When ZnCd3Se3Te (space group Cm, No. 8) is calculated with DFT-r2SCAN, the orientationally averaged effective hole mass (harmonic average) is 0.276 m₀.

We ran DFT-PBEsol on MgRb2SiS4 (space group I-42m, No. 121) and found that its orientationally averaged effective hole mass (harmonic average) is 1.606 m₀, its G_Hill is 14.02 GPa, its Young's modulus E in the Hill approximation is 35.91 GPa, its C11 is 49.96 GPa and its C12 is 11.18 GPa.

We ran DFT-r2SCAN on GaAgSeTe (space group Cc, No. 9) and found that its orientationally averaged effective hole mass (harmonic average) is 0.195 m₀.

We ran r2SCAN+SOC on InAl3P2Sb2 (space group C2) and found that its orientationally averaged effective hole mass (harmonic average) is 0.253 m₀.

When Ti3ZrN4O2 (space group Amm2, No. 38) is calculated with DFT (LDA) (remark: doubtful), the orientationally averaged effective hole mass (harmonic average) is 0.491 m₀.

When Cd3SbBr2Cl (space group Pm, No. 6) is calculated with PBEsol+D3(BJ), the orientationally averaged effective hole mass (harmonic average) is 0.188 m₀.

When GaInLu4N6 (space group P2/m, No. 10) is calculated with LMBJ (remark: doubtful), the orientationally averaged effective hole mass (harmonic average) is 0.539 m₀.

We ran DFT-r2SCAN on ZnBe6S2Se5 (space group R3m, No. 160) and found that its orientationally averaged effective hole mass (harmonic average) is 0.488 m₀.

When Ca3MgSe4 (space group Pm-3m) is calculated with DFT-PBEsol, the orientationally averaged effective hole mass (harmonic average) is 0.325 m₀, the G_Hill is 35.51 GPa, the Young's modulus E in the Hill approximation is 87.47 GPa, the highest Γ-point phonon frequency of the simulation cell is 218.4 cm^-1, the mixing energy relative to MgSe and CaSe in the Fm-3m structure is 39.24 meV/atom and the Hill-averaged Poisson ratio is 0.232.

When BaB2GeO6 (space group R-3, No. 148) is calculated with DFT-PBEsol (remark: doubtful), the orientationally averaged effective hole mass (harmonic average) is 2.316 m₀.

We ran r2SCAN+SOC on Li2NaF3 (space group Immm, No. 71) (remark: doubtful) and found that its orientationally averaged effective hole mass (harmonic average) is 2.433 m₀.

We ran r2SCAN+D3(BJ)-ATM on Cd3MgSeS3 (space group R3m, No. 160) and found that its orientationally averaged effective hole mass (harmonic average) is 0.454 m₀, its highest Γ-point phonon frequency of the simulation cell is 334.6 cm^-1 and its mixing energy relative to MgCd3S4 and MgCd3Se4 in the P-43m structure is 4.490 meV/atom.

When HgCdCaF6 (space group Imm2, No. 44) is calculated with DFT-r2SCAN (remark: doubtful), the orientationally averaged effective hole mass (harmonic average) is 3.295 m₀.

We ran DFT-PBEsol on Sc3Rb2KTe6 (space group Cm, No. 8) (remark: doubtful) and found that its orientationally averaged effective hole mass (harmonic average) is 0.309 m₀.

When Cd4SSeTe2 (space group R3m) is calculated with r2SCAN+rVV10, the orientationally averaged effective hole mass (harmonic average) is 0.220 m₀.

When AlReGe (space group P4/nmm, No. 129) is calculated with LAK (remark: doubtful), the orientationally averaged effective hole mass (harmonic average) is 0.246 m₀.

We ran DFT-PBEsol on Be5Se2Te3 (space group I-4m2, No. 119) and found that its orientationally averaged effective hole mass (harmonic average) is 0.319 m₀, its G_Hill is 44.59 GPa, its Young's modulus E in the Hill approximation is 109.4 GPa, its C11 is 134.1 GPa and its C12 is 22.35 GPa.

When HgBa2S2Br2 (space group C2/m, No. 12) is calculated with DFT-r2SCAN (remark: doubtful), the orientationally averaged effective hole mass (harmonic average) is 1.713 m₀.

When GaB4As4Sb (space group Imm2, No. 44) is calculated with optPBE-vdW, the orientationally averaged effective hole mass (harmonic average) is 0.218 m₀.

We ran DFT-r2SCAN on Ga5In3N8 (space group P3m1, No. 156) and found that its orientationally averaged effective hole mass (harmonic average) is 0.442 m₀.

We ran TASK on NbTaSrBa3S9 (space group P3m1, No. 156) and found that its orientationally averaged effective hole mass (harmonic average) is 0.848 m₀.

When V2BiScO8 (space group I-4m2, No. 119) is calculated with mBJ, the orientationally averaged effective hole mass (harmonic average) is 1.290 m₀.

We ran vdW-DF-C09 on PtZrO4 (space group I41md, No. 109) and found that its orientationally averaged effective hole mass (harmonic average) is 1.485 m₀.

When Tl2GeClBr3 (space group Immm, No. 71) is calculated with AM05, the orientationally averaged effective hole mass (harmonic average) is 0.141 m₀.

When SnHf2S4Se2 (space group P-3m1, No. 164) is calculated with rVV10, the orientationally averaged effective hole mass (harmonic average) is 0.606 m₀, the G_Hill is 21.30 GPa, the Young's modulus E in the Hill approximation is 53.58 GPa, the C11 is 123.9 GPa and the C12 is 27.50 GPa.

When GaSc2Y3N6 (space group Cmmm, No. 65) is calculated with SG4 (remark: doubtful: the gap is so narrow that the bands may be inverted), the orientationally averaged effective hole mass (harmonic average) is 0.266 m₀.

When Li3Ba2SrP3 (space group R32) is calculated with DFT-PBEsol, the orientationally averaged effective hole mass (harmonic average) is 0.187 m₀, the G_Hill is 26.88 GPa, the Young's modulus E in the Hill approximation is 66.56 GPa, the highest Γ-point phonon frequency of the simulation cell is 402.5 cm^-1, the mixing energy relative to LiSrP and LiBaP in the P-6m2 structure is 6.431 meV/atom and the Hill-averaged Poisson ratio is 0.238.

We ran DFT-PBEsol on SnSr2Ba3S6 (space group C2, No. 5) (remark: doubtful) and found that its orientationally averaged effective hole mass (harmonic average) is 1.324 m₀.

When ZnAg2SiSe2S2 (space group C2, No. 5) is calculated with DFT-PBEsol, the orientationally averaged effective hole mass (harmonic average) is 0.820 m₀, the highest Γ-point phonon frequency of the simulation cell is 472.0 cm^-1 and the mixing energy relative to Ag2ZnSiSe4 and Ag2ZnSiS4 in the I-4 structure is 5.016 meV/atom.

When KBrCl2 (space group R-3m, No. 166) is calculated with vdW-DF-cx, the orientationally averaged effective hole mass (harmonic average) is 1.753 m₀, the G_Hill is 5.68 GPa, the Young's modulus E in the Hill approximation is 14.99 GPa, the C11 is 20.97 GPa and the C12 is 12.28 GPa.

When Ba4Se3Te (space group Pmmm) is calculated with DFT-PBEsol, the orientationally averaged effective hole mass (harmonic average) is 0.438 m₀, the G_Hill is 21.30 GPa, the Young's modulus E in the Hill approximation is 53.79 GPa, the Hill-averaged Poisson ratio is 0.262 and the polycrystalline P-wave velocity is 3.582 km/s.

We ran DFT-PBEsol on ScSn3C3N (space group Pm) and found that its orientationally averaged effective hole mass (harmonic average) is 0.331 m₀, its G_Hill is 67.00 GPa, its Young's modulus E in the Hill approximation is 172.4 GPa, its Hill-averaged Poisson ratio is 0.287 and its polycrystalline P-wave velocity is 6.112 km/s.